{"formula": "ScAlAs2", "sg": "P4/mmm", "xc": "PBEsol", "enthalpy of formation [eV/atom]": -0.74}
{"formula": "Hf2ZrTiSi4", "sg": "Pmm2", "xc": "PBEsol", "enthalpy of formation [eV/atom]": -0.57}
{"formula": "Y2AlInN4", "sg": "R3m", "xc": "PBEsol", "enthalpy of formation [eV/atom]": -1.11}
{"formula": "Au3CuI4", "sg": "R-3m", "xc": "PET-OMat-S (machine-learned potential)", "enthalpy of formation [eV/atom]": 0.04}
{"formula": "LiNiO6I", "sg": "P312", "xc": "PW91", "enthalpy of formation [eV/atom]": -0.64}
{"formula": "Sb2GaP2As", "sg": "P3m1", "xc": "PBEsol", "enthalpy of formation [eV/atom]": 0.09}
{"formula": "W2MoO9", "sg": "Cmmm", "xc": "PW91", "enthalpy of formation [eV/atom]": -2.14}
{"formula": "InNiBr3", "sg": "Pnma", "xc": "LDA", "enthalpy of formation [eV/atom]": -0.72}
{"formula": "HfNiGe2Si2", "sg": "F222", "xc": "PBEsol", "remark": "doubtful: it includes the strain energy of another functional's geometry", "enthalpy of formation [eV/atom]": -0.15}
{"formula": "Sr2ZrSnO6", "sg": "Pmm2", "xc": "vdW-DF-C09", "remark": "doubtful: it includes the strain energy of another functional's geometry", "enthalpy of formation [eV/atom]": -3.04}
{"formula": "W2SeTe3", "sg": "P21/m", "xc": "r²SCAN+D3(BJ)", "enthalpy of formation [eV/atom]": -0.23}
{"formula": "FeCoPt", "sg": "P3m1", "xc": "LDA", "remark": "doubtful: it includes the strain energy of another functional's geometry", "enthalpy of formation [eV/atom]": 0.05}
{"formula": "HfZrGe2O8", "sg": "I-4", "xc": "PBEsol", "enthalpy of formation [eV/atom]": -2.72}
{"formula": "AgAuBr2", "sg": "P3m1", "xc": "LDA", "remark": "doubtful: it includes the strain energy of another functional's geometry", "enthalpy of formation [eV/atom]": -0.22}
{"formula": "TiZrTaNbS8", "sg": "P2/m", "xc": "PET-MAD-S 1.6 (machine-learned potential)", "remark": "doubtful: it includes the strain energy of another functional's geometry", "enthalpy of formation [eV/atom]": -1.40}
{"formula": "Na4AuVO5", "sg": "Cmcm", "xc": "PBE+U", "enthalpy of formation [eV/atom]": -1.75}
{"formula": "AgCu2Al", "sg": "F-43m", "xc": "PBE", "enthalpy of formation [eV/atom]": -0.07}
{"formula": "Sn3S2Se4", "sg": "P-3m1", "xc": "rev-vdW-DF2", "remark": "doubtful: it includes the strain energy of another functional's geometry", "enthalpy of formation [eV/atom]": -0.33}
{"formula": "ZrSnS4", "sg": "P-4m2", "xc": "LDA", "enthalpy of formation [eV/atom]": -1.02}
{"formula": "WMoNi6", "sg": "P-6m2", "xc": "MACE-MPA-0 (machine-learned potential)", "enthalpy of formation [eV/atom]": -0.06}
{"formula": "CaInAs", "sg": "P-62m", "xc": "MS2", "remark": "doubtful: it includes the strain energy of another functional's geometry", "enthalpy of formation [eV/atom]": -0.57}
{"formula": "Ti4CoNi3Si4", "sg": "Pm", "xc": "PBEsol", "enthalpy of formation [eV/atom]": -0.91}
{"formula": "LiTiAg2", "sg": "Fm-3m", "xc": "SCAN", "remark": "doubtful: it includes the strain energy of another functional's geometry", "enthalpy of formation [eV/atom]": 0.01}
{"formula": "MnAgBr2", "sg": "R3m", "xc": "PBEsol", "enthalpy of formation [eV/atom]": -0.07}
{"formula": "AuInTe2", "sg": "P3m1", "xc": "PET-MAD-S 1.6 (machine-learned potential)", "enthalpy of formation [eV/atom]": -0.27}
{"formula": "CoAgAlSb", "sg": "Pmn21", "xc": "r²SCAN+rVV10", "remark": "doubtful: it includes the strain energy of another functional's geometry", "enthalpy of formation [eV/atom]": 0.14}
{"formula": "Sc2In3GaN6", "sg": "Cm", "xc": "PBEsol", "enthalpy of formation [eV/atom]": -0.59}
{"formula": "Li2MnSnS4", "sg": "I-42m", "xc": "PBE", "remark": "doubtful: it includes the strain energy of another functional's geometry", "enthalpy of formation [eV/atom]": -0.84}
{"formula": "CdMgC2S6", "sg": "R-3", "xc": "PBE", "enthalpy of formation [eV/atom]": -0.16}
{"formula": "YSc3As4", "sg": "R-3m", "xc": "PET-OMAD-S (machine-learned potential)", "enthalpy of formation [eV/atom]": -1.45}
{"formula": "MnWO5", "sg": "P4/n", "xc": "PBE+U", "enthalpy of formation [eV/atom]": -1.74}
{"formula": "Na2HfMoO6", "sg": "R3", "xc": "SCAN", "remark": "doubtful: it includes the strain energy of another functional's geometry", "enthalpy of formation [eV/atom]": -2.70}